DFT results

amorphous 5:1:3 indium-gallium-zinc oxide, O atom (neighbours Ga at 1.87 Å (which has 5 O), In at 2.06 Å (5 O), In at 2.12 Å (5 O); 2.68 Å from the defect) at an O vacancy holding two H (charge 0; as two H on metals; the missing O was bonded to 3 In and 1 Zn; nearest metals In at 1.9 Å, In at 2.5 Å, In at 2.5 Å, Zn at 2.6 Å and In at 3.6 Å) / LAK ΔSCF on r²SCAN geometries (remark: not checked against measurements; a learned potential made the glass) / ΔEB(O 1s) with respect to the pristine-film O average: -0.96 eV